CuI3 (R-3m, no. 166)
functional: r²SCAN+D4
magnetization M: 0.00 μ_B/atom

barium hexafluorogermanate (R-3m, no. 166)
functional: r2SCAN meta-GGA
density: 4.86 g/cm3
energy above the convex hull of competing phases: -124 meV per atom
cohesive energy E_c: 4.77 eV per atom
experimental value: density = 4.56 g/cm³

Sn2Ca5As6 (Pbam, no. 55)
functional: HSE06 hybrid DFT
computed bandgap energy: 0.53 eV

CuPtO2 (C2/m)
functional: r2SCAN meta-GGA
magnetization M: 0.00 μ_B/atom

TcMoB2C (P6_3mc, no. 186)
functional: DFT-LDA
TD-DFT optical penetration depth δ_p at λ = 30.4 nm: 13.1 nm
TD-DFT optical penetration depth δ_p at λ = 58.4 nm: 5.7 nm
reflectivity at 30.4 nm (TDDFT): 1.12 %
reflectivity at 58.4 nm (TDDFT): 37.9 %

LaMg2I7 (P21/m)
functional: a calculation of effective masses (r²SCAN on HSE06+D3's structure, without spin-orbit coupling)
average hole effective mass: 2.17 m_0
electron density-of-states effective mass: 1.78 m_0
lightest principal electron mass: 0.83 m_0
energy of the next band above the CBM at the same k-point, relative to the CBM: 0.05 eV
DOS effective mass m_d* for holes: 4.14 m_0
smallest principal effective mass of holes: 1.00 m_0

PbCs4Se3 (Amm2, no. 38)
functional: r²SCAN with spin-orbit coupling
r²SCAN band gap including spin–orbit coupling: 1.69 eV

Y2HS2 (P4/nmm, no. 129)
functional: r²SCAN+rVV10
V/N: 17.9 Å3/atom